Computed values

| Compound | Symmetry | Functional | Volume-normalised absorption cross-section of a small spherical particle in water over 400–700 nm [μm²/μm³] | Volume-normalised absorption cross-section of a small spherical particle in water over 700–1350 nm [μm²/μm³] |
|---|---|---|---|---|
| orthorhombic SnPtMg | Pnma, no. 62 | r2SCAN | 17 | 5.2 |